A dilute Tl solute in YGa2 (space group P6/mmm) was studied in DFT-r2SCAN, where its heat of solution of Tl on Ga's site equals 0.52 eV, its heat of solution of Tl on Ga's site at saturation equals 0.72 eV, its change of volume by one atom of Tl on Ga's site equals 11.0 Å³ and its binding energy of Tl on Ga's site with a vacancy equals 0.65 eV.